Calculated properties

BeHg3Te2S2 (Cmm2) by optB88-vdW (remark: doubtful: the cell and its end members may not have kept one structure) => ΔE_mix vs. P-43m BeHg3Te4 and P-43m BeHg3S4 21.07 meV/atom